Simulation summary

1. clean RuAl(110) slab, surface Ru atom (bonded to 6 Al and 4 Ru, and to 2 C of the adsorbate; 0.2 Å above the adsorbate-free surface's top heavy atom) beside intact adsorbed Mo(CO)6, coverage 1.00 per nm²: r²SCAN ΔSCF on r²SCAN+rVV10 geometries (remark: its lab check passed, but had no case like this; at best metastable, as a reacted form is lower) core-level Ru 3d5/2 binding-energy shift (relative to the substrate's own line) 0.51 eV, initial-state part of the Ru 3d5/2 shift (relative to the substrate's own line) 0.45 eV, final-state (screening) part of the Ru 3d5/2 shift (relative to the substrate's own line) 0.06 eV